Simulation summary

Si/Ce co-substituted Pca2₁ ZrO2 (Si on 3.12% of cation sites, Ce on 3.12% of cation sites), stress-free, Zr30SiCeO64 SQS supercell, one configuration by PBEsol (remark: not checked against measurements) -> calculated bandgap (counting any defect levels) 2.03 eV
OH-terminated amorphous InGaZnO4 (6.9 OH nm⁻²), reaction O-H* + Zr(NMe2)4 → O-Zr(NMe2)3* + HNMe2 (first ligand exchange), slab area 1.16 nm² per cell by HSE06-D3(BJ)//r2SCAN+rVV10 (remark: not checked against measurements; one patch of a glass that a learned potential made) -> ΔE_rxn (separated reactants → separated products) -1.90 eV, ΔE from infinitely separated reactants to infinitely separated products for the best of the sites tested -2.50 eV, net energy change for adsorption plus surface reaction, starting from separated reactants and excluding product desorption -2.94 eV, ΔE_des (gaseous product) 1.04 eV
gaseous Ga(NH2)(NHtBu)2, name: amidobis(tert-butylamido)gallium by binary-encounter-Bethe (BEB) theory on G0W0 levels//ωB97X-D3(BJ) (remark: not checked against measurements) -> total electron ionization cross section at 70 eV 34.5 Å², total electron ionization cross section at 100 eV 33.7 Å², total electron ionization cross section at 200 eV 27.0 Å², total electron ionization cross section at 500 eV 16.1 Å², total electron ionization cross section at 1000 eV 9.87 Å²
clean (10-10) surface of GaN, C atom (bonded to H and 2 C, and to Ga of the surface) of intact adsorbed Pt(MeCp)Me3, surface coverage 1.01 nm⁻² by r2SCAN+rVV10 (remark: partly dissociated, with a bond stretched by over 18%; at best metastable, as a reacted form is lower) -> bond distance R(C–H) 1.09 angstrom, shortest C-C bond distance 1.43 angstrom, longest C–C bond length 1.48 angstrom, adsorbate–surface C–Ga bond length 2.08 angstrom, vertical distance above the highest heavy atom of the adsorbate-free surface 1.9 angstrom
amorphous ternary oxide containing indium and gallium in a mole ratio of 1 to 1, In atom (bonded to 5 O; 3.39 Å from the defect) at an O vacancy holding one H (charge +1; as H on metal; the missing O was bonded to 2 In and 2 Ga; nearest metals Ga at 2.1 Å, In at 2.2 Å, Ga at 2.4 Å, In at 2.9 Å and In at 3.4 Å) by r²SCAN (remark: not checked against measurements; a learned potential made the glass; the structure isn't a minimum in HSE06; without the cell's charged background, about 0.2 eV higher per unit of positive charge; with the core hole its sign may differ) -> initial-state contribution to the In 1s binding energy shift from the average over In atoms in the defect-free film 0.19 eV, initial-state indium 1s core-electron binding energy minus that of the same atom without the defect 0.03 eV
substitutional Nb at the Si site 5.0 Å below the Ni/Si-terminated NiSi(010) surface, lattice parameters b < a < c by r2SCAN+rVV10 on rescaled rev-vdW-DF2 geometries (remark: the same calculation in rev-vdW-DF2 missed its lab check on pure metals) -> substitutional energy of Nb at the Si site (μ_Nb and μ_Si from the pure solids) 1.98 eV
H-terminated Ge(100)-(2×1) (one H per dimer atom), gain peak (mostly the C-H stretch of CH2 bonded to C and N; the lower in wavenumber of 2 such) in the infrared difference spectrum (after less before, reacting groups only, field normal to the surface, 20 cm-1 line width) of the step Ge-H* + Hf(NEtMe)4 → Ge-NEtMe* + HfH(NEtMe)3, supercell cross-section 1.3 nm² by r2SCAN+rVV10 (remark: not checked against measurements; the product may have lower forms) -> height-matched single-line IR intensity gained per simulation cell 1.2 km/mol
F/ZrN(100) with 28.6 F atoms nm⁻² adsorbed on the originally clean surface, 0.84 nm^2 surface supercell by r2SCAN+rVV10 (remark: a rebuilt layer, which a real surface needn't reach; its electronic state is in doubt; the slab may be too thin) -> mean Bader charge on the unmodified surface, lifted Zr bonded to 6 added F 1.99 e, mean Bader charge after the modification, lifted surface Zr bonded to 6 F of the added atoms 2.85 e
Si2N2O in Cmc21, O on N's site, net spin 0 μB at charge +1 and 1 μB at charge 0 by HISS (remark: one charge is never the lowest (negative U); such values missed their lab check) -> Franck–Condon energy EFC in final charge state +1, from the ground-state geometry of initial charge state 0 3.15 eV
amorphous In-Ga-Zn-O (In:Ga:Zn = 10:1:1), O atom (bonded to 3 In and 1 Zn; 3.65 Å from the defect) at an O vacancy (charge +2; the missing O was bonded to 2 In and 1 Zn; nearest metals Zn at 1.9 Å, In at 2.2 Å, In at 2.3 Å, In at 3.2 Å and In at 3.5 Å) by r²SCAN (remark: not checked against measurements; a learned potential made the glass; without the cell's charged background, about 0.2 eV higher per unit of positive charge; with the core hole its sign may differ) -> initial-state contribution to the O 1s binding energy shift from the average over O atoms in the defect-free film 0.20 eV, initial-state oxygen 1s core-electron binding energy minus that of the same atom without the defect -0.11 eV
the reaction Rh(cod)(Cp)* → Rh(cyclo[CH2CH2CHCHCH2CHCHCH])(Cp)* + H* on Rh(211) precovered with 11.2 H per nm², 1.78 nm² cell, cod: 1,5-cyclooctadiene by harmonic transition-state theory on optB88-vdW//rev-vdW-DF2 (remark: the same calculation in rev-vdW-DF2 missed its lab check on clean surfaces' barriers; the barrier may be too high, as the path starts above the reactants' lowest state; may be too fast, as any rise to the separated fragments isn't counted) -> log10 of the reactive sticking coefficient at 300 °C, neglecting site blocking by the layer 0.0
clean (001) surface of InAs in the β2(2×4) structure, reaction GaCl3(g) → GaCl2* + Cl* (dissociative adsorption; GaCl2 goes to the As atom and Cl to the In atom) at a threefold atom at the trench's edge and the dimer atom that it bears (bare In and bare As), periodic surface cell, 2.96 nm² by r2SCAN+rVV10 -> d(Ga–As) at the TS (bond formed) 2.45 angstrom, d(Cl–In) at the TS (bond formed) 2.41 angstrom, d(Ga–Cl) at the TS (bond cleaved) 3.39 angstrom, lower bound on the size of the imaginary frequency along the reaction coordinate at the TS 43 1/cm
amorphous In-Ga-Zn-O (In:Ga:Zn = 4:1:1), In atom (bonded to 5 O; to 4 O without the defect; 2.48 Å from the defect) at an O vacancy holding two H (charge +2; as one H on metal and a hydroxyl; the missing O was bonded to 4 In; nearest metals In at 2.1 Å, In at 2.3 Å, In at 2.5 Å, In at 2.6 Å and Ga at 3.3 Å) by LAK on r2SCAN geometries (remark: such values missed their lab check, which had only other elements; a learned potential made the glass) -> ¹¹⁵In NQCC (C_Q) 291 MHz
InP (F-43m) with Ca replacing 1.56% of the In atoms (3.1×10²⁰ cm⁻³), periodic impurity array (q = 0), undoped r2SCAN+rVV10 latt. params., w/o SOC by LAK on r2SCAN geometries (remark: not checked against measurements) -> Fermi level position below the valence band maximum 0.091 eV, depth of EF below the CB edge 1.706 eV
4H-SiC, Rh_{i}, 4H polytype, charge -1, atom: C with 4 Si at 1.75 to 2.03 Å and 1 Rh at 2.07 Å, 2.1 Å from the defect by PBEsol ΔSCF on r2SCAN geometries (remark: such values missed their lab check) -> carbon 1s core-electron binding energy minus its value at the same site in the defect-free lattice -0.48 eV, C 1s BE shift referenced to the mean over C sites in the pristine host -0.45 eV
perovskite-type BaTiO3 in which strontium replaces 6 of the barium atoms and zirconium replaces 6 of the titanium atoms in 8 formula units, one SQS cell, zero stress, Cc symmetry by PBEsol (remark: not checked against measurements) -> highest long-wavelength optical phonon frequency (40-atom cell, no longitudinal-transverse splitting) 793 1/cm